DFT results

Task: estimate the r²SCAN+rVV10 result for Sr₂Au₂SbAs (P-6m2).
Answer: mean Bader basin volume (Sr) 19.1 Å³, mean Bader basin volume (Au) 28.8 Å³, mean Bader basin volume (Sb) 31.9 Å³ and mean Bader basin volume (As) 28.6 Å³

Task: estimate the r²SCAN result for PdAg₄Au₅ (P4/mmm).
Answer: mean Bader basin volume (Pd) 15.2 Å³, mean Bader basin volume (Ag) 15.7 Å³ and mean Bader basin volume (Au) 18.6 Å³